First-principles data

crystal; space group; functional; remark; formation energy [eV per atom]
ReAu₃Cu; C2/c, #15; DFT-PBEsol; -; 0.45
Pb₄Sb₂S; I4/mmm, #139; DFT-HSE06; doubtful: it includes the strain energy of another functional's geometry; 0.11